First-principles data

We ran DFT-r2SCAN on Be1 Cu2 Sr1 in R-3m, No. 166 and found that its magnetization M is 0.00 μB/atom.
We ran r2SCAN+U on scandium tantalate in Cmmm, No. 65 and found that its magnetization M is 0.00 μB/atom.
When La1 Pt2 Si2 in I4/mmm, No. 139 is calculated with DFT-r2SCAN, the magnetization M is 0.00 μB/atom.
We ran HSEsol on B3 aluminum arsenide and found that its magnetization M is 0.00 μB/atom.
We ran DFT-r2SCAN on Al2 N4 Si1 Zn1 in Pmn21, No. 31 and found that its magnetization M is 0.00 μB/atom.
When As3 Cs1 Hf2 Te6 Zr4 in C2/m, No. 12 is calculated with DFT-PBEsol, the magnetization M is 0.00 μB/atom.
We ran DFT-r2SCAN on Ag2 B1 In1 Te4 in I-4, No. 82 and found that its magnetization M is 0.00 μB/atom.
We ran DFT-r2SCAN on La1 Na1 Sn1 in F-43m, No. 216 and found that its magnetization M is 0.00 μB/atom.
We ran r2SCAN+U on Bi1 Mn1 O4 Pb1 in P21/c, No. 14 and found that its magnetization M is 0.00 μB/atom.
We ran DFT-r2SCAN on LiO3 in Imm2 and found that its magnetization M is 0.00 μB/atom.
When Mo1 W5 in Cmmm, No. 65 is calculated with r2SCAN+rVV10, the magnetization M is 0.00 μB/atom.
We ran r2SCAN+rVV10 on Bi2 O7 Y6 in P-4m2, No. 115 and found that its magnetization M is 0.00 μB/atom.
When Sb1 Sc1 Te3 in R3m, No. 160 is calculated with vdW-DF-cx, the magnetization M is 0.00 μB/atom.
When calcium pyrotantalate in P21, No. 4 is calculated with DFT-r2SCAN, the magnetization M is 0.00 μB/atom.
When B2 Ge1 Mo5 in I4/mcm, No. 140 is calculated with DFT-r2SCAN, the magnetization M is 0.00 μB/atom.
When Sc2SiI2 in R-3m is calculated with HSE06+D3, the magnetization M is 0.00 μB/atom.
We ran DFT-r2SCAN on B3 N1 Zr3 in R-3m, No. 166 and found that its magnetization M is 0.00 μB/atom.
When Be4 Pd1 in I4/m, No. 87 is calculated with DFT-r2SCAN, the magnetization M is 0.00 μB/atom.
We ran DFT-r2SCAN on Ga3O3(BO3) in P63/m and found that its magnetization M is 0.00 μB/atom.
When Mg1 Mo2 S4 in P-1, No. 2 is calculated with DFT-HSE06, the magnetization M is 0.00 μB/atom.
We ran DFT-r2SCAN on ordered Ga0.25Al0.75As in R3m, No. 160 and found that its magnetization M is 0.00 μB/atom.
When Ba1 Hf6 N9 Sr2 in P-31m, No. 162 is calculated with DFT-PBEsol, the magnetization M is 0.00 μB/atom.
When O4 Se1 Ti1 in Pc, No. 7 is calculated with r2SCAN+rVV10, the magnetization M is 0.00 μB/atom.
We ran DFT-r2SCAN on Ba3 O2 Rb1 in P21/m, No. 11 and found that its magnetization M is 0.00 μB/atom.